Simulation summary

berndtite (SnS2) [P-3m1] by PBEsol, with the gap widened to HSE06's -> ε∞ (scissor-corrected to the HSE06 gap) 6.7, static relative permittivity εr with the bandgap opened to match HSE06 13.7
CuNb [Cmcm] by phonons alone in r²SCAN, at 300 K -> electronic mean free path ℓ at room temperature from r²SCAN, with any spin–orbit coupling correction included 3.6 nm, resistivity due to phonon scattering at room temperature, calculated with the r2SCAN functional and any correction for spin-orbit interaction 27.83 μΩ-cm
TiGeTe6 [C2/m], (10-1) facet by r²SCAN+rVV10 -> specific surface energy 0.25 J/m²
CuNiSc [Cmcm] by r2SCAN -> net magnetization 0.00 μ_B/atom